| Crystal | Symmetry | Theory | Curie temperature (Tc) [K] | Mean-field ordering temperature [K] | Weiss temperature [K] | Width of the magnon spectrum [meV] |
|---|---|---|---|---|---|---|
| BaSrFe2O6 | P4/mmm, no. 123 | r2SCAN meta-GGA | 378 | 739 | 739 | 227 |